r2SCAN + a Boltzmann size-effect model predicts that InCu4Mg (space group F-43m, no. 216) (J ⟂ [10-1] within the (111) surface plane, single crystal, Fuchs-Sondheimer-type diffuse surfaces with p = 0) (remark: not checked against measurements; its bulk resistivity comes from a calculation that missed its lab check) has a square-wire resistivity at 295 K and 5 nm linewidth of 27.6 μΩ·cm, a square-wire resistivity at 295 K and 10 nm linewidth of 18.0 μΩ·cm and a square-wire resistivity at 295 K and 20 nm linewidth of 13.2 μΩ·cm.

r2SCAN + a Boltzmann size-effect model predicts that hexagonal VSi2 ((10-10) single crystal, transport along [-12-10], fully diffuse surface scattering (p = 0)) (remark: not checked against measurements; its bulk resistivity comes from a calculation that missed its lab check) has a square-wire resistivity at 295 K and 5 nm linewidth of 99.9 μΩ·cm, a square-wire resistivity at 295 K and 10 nm linewidth of 84.7 μΩ·cm and a square-wire resistivity at 295 K and 20 nm linewidth of 77.0 μΩ·cm.

r2SCAN + SOC + a Boltzmann size-effect model predicts that SrCu2Si2 (space group I4/mmm) (averaged over orientations, single crystal with fully diffuse surfaces) (remark: not checked against measurements; its bulk resistivity comes from a calculation that missed its lab check) has a square-wire resistivity at 295 K and 5 nm linewidth of 34.8 μΩ·cm, a square-wire resistivity at 295 K and 10 nm linewidth of 22.4 μΩ·cm, a square-wire resistivity at 295 K and 20 nm linewidth of 16.1 μΩ·cm and a square-wire resistivity at 295 K and 50 nm linewidth of 12.4 μΩ·cm.

r2SCAN + a Boltzmann size-effect model predicts that SnCuMg (space group F-43m, no. 216) ((110) single crystal, transport along [1-10], fully diffuse surface scattering (p = 0)) (remark: not checked against measurements; its bulk resistivity comes from a calculation that missed its lab check) has a square-wire resistivity at 295 K and 5 nm linewidth of 28.3 μΩ·cm, a square-wire resistivity at 295 K and 10 nm linewidth of 16.8 μΩ·cm and a square-wire resistivity at 295 K and 20 nm linewidth of 11.1 μΩ·cm.

r2SCAN + a Boltzmann size-effect model predicts that AlB2-type NbB2 (space group P6/mmm) ((11-20) top surface, current along [0001], single crystal with fully diffuse surfaces) (remark: not checked against measurements; its bulk resistivity comes from a calculation that missed its lab check) has a square-wire resistivity at 295 K and 5 nm linewidth of 21.9 μΩ·cm, a square-wire resistivity at 295 K and 10 nm linewidth of 15.5 μΩ·cm and a square-wire resistivity at 295 K and 20 nm linewidth of 12.3 μΩ·cm.

r2SCAN + a Boltzmann size-effect model gives CuMg2 (space group Fddd, no. 70) (top-surface normal (110), J ∥ [1-10], single crystal, p = 0, cell setting a < b < c) (remark: not checked against measurements; its bulk resistivity comes from a calculation that missed its lab check) a square-wire resistivity at 295 K and 5 nm linewidth of 29.9 μΩ·cm, a square-wire resistivity at 295 K and 10 nm linewidth of 18.5 μΩ·cm and a square-wire resistivity at 295 K and 20 nm linewidth of 12.5 μΩ·cm.

r2SCAN + SOC + a Boltzmann size-effect model predicts that NiAs-type SnCu (orientation-averaged, single crystal, diffuse surface scattering (p = 0)) (remark: not checked against measurements; its bulk resistivity comes from a calculation that missed its lab check) has a square-wire resistivity at 295 K and 5 nm linewidth of 24.4 μΩ·cm, a square-wire resistivity at 295 K and 10 nm linewidth of 15.2 μΩ·cm, a square-wire resistivity at 295 K and 20 nm linewidth of 10.5 μΩ·cm and a square-wire resistivity at 295 K and 50 nm linewidth of 7.73 μΩ·cm.

RPBE + a Boltzmann size-effect model predicts that Be2Cu (space group Fd-3m, no. 227) (orientation-averaged, single crystal, diffuse surface scattering (p = 0)) (remark: not checked against measurements; its bulk resistivity comes from a calculation that missed its lab check) has a square-wire resistivity at 295 K and 5 nm linewidth of 31.1 μΩ·cm, a square-wire resistivity at 295 K and 10 nm linewidth of 18.4 μΩ·cm, a square-wire resistivity at 295 K and 20 nm linewidth of 11.9 μΩ·cm and a square-wire resistivity at 295 K and 50 nm linewidth of 7.91 μΩ·cm.

r2SCAN + a Boltzmann size-effect model predicts that Be2Ta3 (space group P4/mbm, no. 127) ((111) single crystal, transport along [10-1], fully diffuse surface scattering (p = 0)) (remark: not checked against measurements; its bulk resistivity comes from a calculation that missed its lab check; the phonons aren't converged) has a square-wire resistivity at 295 K and 5 nm linewidth of 58.5 μΩ·cm, a square-wire resistivity at 295 K and 10 nm linewidth of 46.1 μΩ·cm and a square-wire resistivity at 295 K and 20 nm linewidth of 40.2 μΩ·cm.

r2SCAN + SOC + a Boltzmann size-effect model gives SnCu3 (space group P63/mmc, no. 194) (orientation-averaged, single crystal, diffuse surface scattering (p = 0)) (remark: not checked against measurements; its bulk resistivity comes from a calculation that missed its lab check) a square-wire resistivity at 295 K and 5 nm linewidth of 26.9 μΩ·cm, a square-wire resistivity at 295 K and 10 nm linewidth of 17.0 μΩ·cm, a square-wire resistivity at 295 K and 20 nm linewidth of 12.0 μΩ·cm and a square-wire resistivity at 295 K and 50 nm linewidth of 9.09 μΩ·cm.

PBEsol + a Boltzmann size-effect model gives IrO2 (space group P42/mnm, no. 136) (orientation-averaged, single crystal, diffuse surface scattering (p = 0)) (remark: not checked against measurements; its bulk resistivity comes from a calculation that missed its lab check) a square-wire resistivity at 295 K and 5 nm linewidth of 32.1 μΩ·cm, a square-wire resistivity at 295 K and 10 nm linewidth of 20.2 μΩ·cm, a square-wire resistivity at 295 K and 20 nm linewidth of 14.0 μΩ·cm and a square-wire resistivity at 295 K and 50 nm linewidth of 10.4 μΩ·cm.

PBEsol + a Boltzmann size-effect model predicts that C49 ZrSi2 (orientation-averaged, single crystal, diffuse surface scattering (p = 0)) (remark: not checked against measurements; its bulk resistivity comes from a calculation that missed its lab check) has a square-wire resistivity at 295 K and 5 nm linewidth of 75.4 μΩ·cm, a square-wire resistivity at 295 K and 10 nm linewidth of 47.0 μΩ·cm, a square-wire resistivity at 295 K and 20 nm linewidth of 32.5 μΩ·cm and a square-wire resistivity at 295 K and 50 nm linewidth of 23.8 μΩ·cm.

RPBE + a Boltzmann size-effect model predicts that CsCl-type InPd (orientation-averaged, single crystal, diffuse surface scattering (p = 0)) (remark: not checked against measurements; its bulk resistivity comes from a calculation that missed its lab check) has a square-wire resistivity at 295 K and 5 nm linewidth of 36.9 μΩ·cm, a square-wire resistivity at 295 K and 10 nm linewidth of 27.5 μΩ·cm, a square-wire resistivity at 295 K and 20 nm linewidth of 23.0 μΩ·cm and a square-wire resistivity at 295 K and 50 nm linewidth of 20.5 μΩ·cm.

r2SCAN + a Boltzmann size-effect model gives anti-rutile Ti2N ((110) single crystal, transport along [001], fully diffuse surface scattering (p = 0)) (remark: not checked against measurements; its bulk resistivity comes from a calculation that missed its lab check) a square-wire resistivity at 295 K and 5 nm linewidth of 21.9 μΩ·cm, a square-wire resistivity at 295 K and 10 nm linewidth of 17.2 μΩ·cm and a square-wire resistivity at 295 K and 20 nm linewidth of 15.0 μΩ·cm.

r2SCAN + a Boltzmann size-effect model predicts that L12 Rh3Sc (J ⟂ [10-1] within the (111) surface plane, single crystal, Fuchs-Sondheimer-type diffuse surfaces with p = 0) (remark: not checked against measurements; its bulk resistivity comes from a calculation that missed its lab check) has a square-wire resistivity at 295 K and 5 nm linewidth of 29.2 μΩ·cm, a square-wire resistivity at 295 K and 10 nm linewidth of 21.6 μΩ·cm and a square-wire resistivity at 295 K and 20 nm linewidth of 17.7 μΩ·cm.

r2SCAN + a Boltzmann size-effect model gives Hf2Si (space group I4/mcm, no. 140) (J ⟂ [001] within the (100) surface plane, single crystal, Fuchs-Sondheimer-type diffuse surfaces with p = 0) (remark: not checked against measurements; its bulk resistivity comes from a calculation that missed its lab check) a square-wire resistivity at 295 K and 5 nm linewidth of 101 μΩ·cm, a square-wire resistivity at 295 K and 10 nm linewidth of 67.5 μΩ·cm and a square-wire resistivity at 295 K and 20 nm linewidth of 50.1 μΩ·cm.